Within GGA-PBEsol, MgTlO6Br (P312) (at the lattice parameters of MgTlO6I) is found to have a bulk modulus B0 of 89 GPa.
LaPt2Ni (P4/mmm) was studied in PET-OMat-S (machine-learned potential), where its bulk modulus B0 equals 132 GPa.
La3Al15Si5O37 (Cc) was studied in GGA-PBEsol (remark: doubtful: the cell isn't fully relaxed), where its bulk modulus B0 equals 107 GPa.
WSTe (F-43m) was studied in SevenNet-0 (machine-learned potential), where its bulk modulus B0 equals 35 GPa.
Within Stillinger-Weber (force field), Cd2Zn2SSe3 (R3m) is found to have a bulk modulus B0 of 65 GPa.
Within GGA-PBEsol, TaCo3 (P6_3/mmc) is found to have a bulk modulus B0 of 276 GPa.
Within SevenNet-0 (machine-learned potential), Ba2AuO2Br (R-3m) is found to have a bulk modulus B0 of 44 GPa.
Lu2Pt5Si2 (P4/mmm) was studied in r²SCAN, where its bulk modulus B0 equals 180 GPa.
TaW3C2N2 (Cm) was studied in PET-MAD-S 1.6 (machine-learned potential), where its bulk modulus B0 equals 298 GPa.
cubic rhenium trioxide was studied in r²SCAN, where its bulk modulus B0 equals 259 GPa. When it is measured, the bulk modulus is 195.3 GPa (cubic, 293 K, adiabatic, Hill average from single-crystal elastic constants, resonance).
Within r²SCAN, Sc4PtNi2In (R-3m) is found to have a bulk modulus B0 of 110 GPa.
Within MACE-MPA-0 (machine-learned potential), hexagonal close-packed lithium is found to have a bulk modulus B0 of 15 GPa. In experiments on Li (Im-3m), the bulk modulus is 12.1 GPa.